Computed values

DFT (PBEsol) predicts that a neutral Ta vacancy (next to 5 Pd and 9 Ta) in Ta3Pd2 in I4/mmm (25-atom cell) has a N(E) within ~0.4 eV of E_F of 0.786 states/eV per atom.
r2SCAN meta-GGA predicts that a neutral Ir vacancy (4-fold site) in Y2Ir3PtSi4 in P-4m2 (30-atom cell) has a N(E) within ~0.4 eV of E_F of 0.426 states/eV per atom.
HSE06 hybrid DFT predicts that the point defect V_Cr⁰ in Cr₂SrAs₂ in I4/mmm (simulation box of 25 atoms) (remark: not the ground state) has a N(E) within ~0.4 eV of E_F of 0.309 states/eV per atom, a spin polarization near the Fermi level of 41.12 %, a total spin moment per cell of 31.18 Bohr magnetons and a maximum local spin moment of 3.401 Bohr magnetons.
r²SCAN+SOC predicts that Ta substituting for Hf (site 2 of 2) in Hf4GaSnN2 in P-6m2 (1 in 16) has a N(E) within ~0.4 eV of E_F of 0.351 states/eV per atom.